With ωB97M-V with measured sublimation enthalpies and rev-vdW-DF2's formation energy of the solid, we obtain for the reaction 3 Al(N(CH3)2)3(g) + Ni(CH2CHCH2)Cp(g) → NiAl3(s) + 17/5 CpH(g) + 9 HCN(g) + 173/10 H2(g) (remark: this method missed its lab check) a reaction enthalpy at 298 K of 18.73 eV.